compound; space group; functional; hole mass (harmonic mean over directions) [m_e]
PbTi2SnO6; Amm2; DFT (PBEsol); 0.511